Simulation summary

formula, space group, case, functional, calculated occupied-unoccupied gap [eV]
GaIn₅N₆, P31m, -, DFT (PBEsol), 0.000
GeSi5, P3m1, "neutral Ge vacancy (site 2 of 2), 48-atom cell", revPBE, 0.000